DFT results

LiOH·2H2O (space group #99) by r²SCAN+rVV10 => density 1.36 g/cc, E_hull (compound itself excluded from the hull) 85 meV per atom, cohesive energy per atom 3.62 eV per atom
SrSi2O2N2 (space group Cmc21) by r²SCAN+rVV10 => net magnetization 0.00 μ_B/atom
FeKMn2S4 (space group #13) by r2SCAN => density 2.69 g/cc, E_hull (compound itself excluded from the hull) 60 meV per atom, cohesive energy per atom 3.99 eV per atom
AuBr2Rb (space group #121) by HSE06 => theoretical band gap 3.24 eV
Na6O7Si2 (space group #148) by PBEsol => enthalpy of formation -2.17 eV per atom; vs experiment: Na6O7Si2 (phase not stated): formation enthalpy -3632 kJ/mol (298 K)
CrCuF6Rb (space group #5) by r2SCAN => net magnetization 0.00 μ_B/atom
I3NbSe (space group #15) by r²SCAN+D4 => net magnetization 0.00 μ_B/atom
MgZrS2 (space group R-3m), no spin by r2SCAN => theoretical band gap 0.00 eV
BiI2O2Y (space group #99) by HSE06 => theoretical band gap 2.65 eV
NiZr3 (space group #223) by r2SCAN => density 7.08 g/cc, E_hull (compound itself excluded from the hull) 197 meV per atom, cohesive energy per atom 5.46 eV per atom, DOS(E_F) 1.29 per eV per atom
Ba3Ir4Tl4 (space group #217) by r2SCAN => theoretical band gap 0.00 eV
zinc-blende InP (space group #216) by r²SCAN+rVV10 => density 4.75 g/cc, E_hull (compound itself excluded from the hull) -251 meV per atom, cohesive energy per atom 3.45 eV per atom; vs experiment: density 4.78 g/cm³ (single crystal, 298 K), cohesive energy 3.48 eV per atom
Ag4La4O9 (space group #8) by r2SCAN => enthalpy of formation -2.20 eV per atom
Ag3Co2F10 (space group P-1) by r2SCAN => theoretical min. direct gap 0.33 eV
B2 BeCu by the RPA on formation and cohesion (on PBEsol's orbitals) => RPA energy of formation ΔE_f -0.10 eV per atom, RPA cohesive energy 3.30 eV per atom
Ge3La4Mg2Pt (space group #71) by PBE => net magnetization 0.00 μ_B/atom
FeBr2·2H2O (space group #12) by r²SCAN+rVV10 => density 3.41 g/cc, E_hull (compound itself excluded from the hull) -22 meV per atom, cohesive energy per atom 3.51 eV per atom
BPtTe3 (space group #148) by HSE06+D3 => theoretical band gap 0.00 eV
CoMnS2 (space group #26) by r2SCAN => density 3.76 g/cc, E_hull (compound itself excluded from the hull) 24 meV per atom, cohesive energy per atom 4.26 eV per atom
Ba2F6LiNa (space group #225) by PBEsol, harmonic => minimum PBEsol ω_opt at Γ (< 0 if imaginary) -105 cm-1, PBEsol maximum zone-center phonon frequency without the nonanalytic term 451 cm-1, minimum phonon wavenumber over wave vectors that double the unit cell (DFT-PBEsol, negative when imaginary) -87 cm-1, PBEsol minimum phonon frequency ω_min (negative if imaginary, otherwise set to 0) -105 cm-1, maximum lattice vibrational frequency at the PBEsol level 507 cm-1, octahedral rotation mode frequency in PBEsol (negative values denote imaginary frequencies) -105 cm-1
IrBrCl2 (space group C2/m) by r²SCAN+rVV10 => V/N 23.4 Å^3/atom
In2MgPo4 (space group #74) by r²SCAN+rVV10 => density 7.29 g/cc, E_hull (compound itself excluded from the hull) 87 meV per atom, cohesive energy per atom 2.74 eV per atom, DOS(E_F) 0.11 per eV per atom
LaYFe2I (space group P3m1) by PBE => enthalpy of formation -0.49 eV per atom
As2Ba3O (space group #99) by r²SCAN+rVV10 => enthalpy of formation -1.71 eV per atom